{"compound": "Sc4SrSi5O17", "space_group": "P2_1/m, No. 11", "method": "DFT (r2SCAN)", "bandgap pressure coefficient αP [meV/GPa]": 34.0, "computed volume deformation potential of the band gap aV [eV]": -4.57, "computed logarithmic volume derivative of the minimum direct bandgap [eV]": -4.28, "K [GPa]": 135}
{"compound": "ZrInAuS3", "space_group": "Cmcm, No. 63", "method": "DFT (r2SCAN)", "incompressibility [GPa]": 59}
{"compound": "AlCuPtHf", "space_group": "F-43m, No. 216", "method": "DFT (r2SCAN)", "ε2^inter(0.5 eV)": 0.09, "ε2^inter(0.75 eV)": 0.19, "ε2^inter(1 eV)": 15, "ε2^inter(1.25 eV)": 41, "ε2^inter(1.5 eV)": 37, "ε2^inter(2 eV)": 16}
{"compound": "EuZrP2", "space_group": "R-3m", "method": "DFT (r2SCAN)", "mean net atomic charge of Eu from Bader analysis [e]": 1.42, "mean net atomic charge of Zr from Bader analysis [e]": 1.88, "mean net atomic charge of P from Bader analysis [e]": -1.65}
{"compound": "GaPdTm", "space_group": "Pnma, No. 62", "method": "DFT (r2SCAN)", "number of electrons in occupied 5d states per Tm atom": 2.0, "thulium 5d band centre (filled states only, Fermi level at zero) [eV]": -2.64, "number of electrons in occupied 4d states per Pd atom": 9.2, "palladium 4d band centre (filled states only, Fermi level at zero) [eV]": -3.67, "number of electrons in occupied 4s states per Ga atom": 1.2, "gallium 4s band centre (filled states only, Fermi level at zero) [eV]": -6.72}
{"compound": "CaIrZnGa", "space_group": "C2/m", "method": "DFT (r2SCAN)", "DOS at EF with SOC [per eV per atom]": 0.38}
{"compound": "CoY2BaO5", "space_group": "Pnma, No. 62", "method": "r²SCAN+U", "average spin moment per Co atom including induced moments [Bohr magnetons]": 3}
{"compound": "Fe10AlB3", "space_group": "Fm-3m", "method": "DFT (r2SCAN)", "number of electrons in occupied 3d states per Fe atom": 6.7, "iron 3d band centre (filled states only, Fermi level at zero) [eV]": -2.82, "number of electrons in occupied 3p states per Al atom": 2.7, "aluminum 3p band centre (filled states only, Fermi level at zero) [eV]": -3.73, "number of electrons in occupied 2p states per B atom": 2.9, "boron 2p band centre (filled states only, Fermi level at zero) [eV]": -4.38}